Computed values

compound; space group; functional; remark; energy relative to the Imm2 order with 30% unlike pairs [meV/atom]
monoclinic Mo₂As₂P; Cm; HISS; doubtful: it includes the strain energy of another functional's geometry; -26.77